crystal & symmetry & system & theory & remark & effective mass of electrons [m_e] \\
\hline
ordered Zn0.25Cd0.75S0.75Se0.25 & #8 & - & DFT-PBEsol & - & 0.11 \\
ordered ZrS0.5Se1.5 & #8 & ultrathin sheet, 3-layer & DFT (LDA) & doubtful & 0.38 \\
LiO2Sb & #99 & ultrathin sheet, 1L nanosheet & DFT (LDA) & - & 0.34 \\
Ge2LuO7Sc & #5 & - & DFT-r2SCAN & - & 0.46 \\
Cd6S5Te & #1 & - & DFT (LDA) & doubtful: the gap is so narrow that the bands may be inverted & 0.07 \\
Al3As3In3P2Sb & #157 & - & DFT-PBEsol & - & 0.07 \\
ordered W0.25Mo0.75O3 & #8 & ultrathin sheet, 1L nanosheet & rev-vdW-DF2 & - & 0.30 \\
β-zirconium nitride chloride & - & ultrathin sheet, 2-layer & DFT-r2SCAN & - & 0.54 \\
Pb4Se4SnTe & #160 & - & vdW-DF2 & - & 0.13 \\
orthorhombic zinc chloride & - & - & DFT (LDA) & - & 0.39 \\
Sr2H2BrCl & P4mm & - & DFT-PBE & - & 0.58 \\
Y2ScInAlN5 & Imm2 & - & DFT-PBEsol & - & 0.32 \\
Al4As3In2P3 & #8 & - & DFT-r2SCAN & - & 0.34 \\
ordered Sn0.25Ge0.25Si0.5O2 & #1 & - & DFT-PBEsol & - & 0.62 \\
Na2Cd3Se2S2 & Cmm2 & - & DFT-PBEsol & - & 0.14 \\
Janus SSeSn & #156 & ultrathin sheet, 4-layer & PBE+D3(BJ) & - & 0.36 \\
ordered W0.5Mo0.5STe & #8 & - & DFT (LDA) & - & 0.49 \\
Sn2SiGeO8 & Immm & - & DFT (LDA) & - & 0.25 \\
cadmium iodide (CdI2) & #160 & ultrathin sheet, 3-layer & PBE+D3(BJ) & - & 0.46 \\
ordered MgAl0.5In1.5S4 & #166 & - & DFT (LDA) & - & 0.38 \\
β-zirconium nitride bromide & - & ultrathin sheet, 2-layer & DFT (LDA) & - & 0.59 \\
GeHfO6Zn2 & #146 & - & DFT-PBE & - & 0.31 \\
O7SSi2Sn2 & #8 & - & DFT-r2SCAN & - & 0.33 \\
Nowotny–Juza lithium zinc arsenide & - & - & DFT-PBE & - & 0.04 \\
ordered Cd0.5Zn0.5Se & #156 & - & DFT-PBE & - & 0.07 \\
Cd3CoS2Se2 & #38 & - & DFT-PBE & doubtful: the gap is so narrow that the bands may be inverted & 2.19 \\
ReO3-type scandium fluoride & - & - & DFT (LDA) & doubtful & 1.48 \\
tin monoxide (SnO) & - & ultrathin sheet & DFT-PBEsol & - & 0.55 \\
Al2Ga3InN6 & #157 & - & AM05 & - & 0.21 \\
Hf2S6Zr & #12 & ultrathin sheet, 2-layer & PBE+D3(BJ) & doubtful & 0.46 \\
BrCl3Ti & #1 & - & DFT (LDA) & doubtful & 3.23 \\
InGaS3 & R3c & - & DFT-PBEsol & - & 0.07 \\